Simulation summary

r2SCAN meta-GGA gives GaNiY [No. 62] an electrons per atom (filled shells, Y 4d) of 2.1, a band centre from the Fermi level (filled shells, Y 4d) of -2.36 eV, an electrons per atom (filled shells, Ni 3d) of 8.9, a band centre from the Fermi level (filled shells, Ni 3d) of -1.82 eV, an electrons per atom (filled shells, Ga 4s) of 1.2 and a band centre from the Fermi level (filled shells, Ga 4s) of -6.65 eV.